We ran r2SCAN on the (001) surface of Ni2Pd3 in P4/mmm and found that its surface formation energy is 1.7 J/m².
When an AlHf2IrLi2PtSn(103) slab in I2_12_12_1 is calculated with r2SCAN, the surface formation energy is 1.8 J/m².
We ran r2SCAN on an InLa2Ni2(100) slab in Pbam (no spin) and found that its surface formation energy is 1.1 J/m².
We ran r2SCAN on the (101) surface of Cu4Co5Se8 in P4/mmm and found that its surface formation energy is 0.5 J/m².
We ran r2SCAN on a C2GaMn6Si(100) slab in Fm-3m and found that its surface formation energy is 1.4 J/m².
We ran r2SCAN+U on a Cr5La5O14(11-4) slab in C2/c and found that its surface formation energy is 1.4 J/m².
When a BeCuN4PTi(110) slab in I-4 is calculated with r2SCAN, the surface formation energy is 2.5 J/m².
We ran r2SCAN on a Lu2OsReRu8Sn5Ta3(100) slab in I-4m2 and found that its surface formation energy is 2.1 J/m².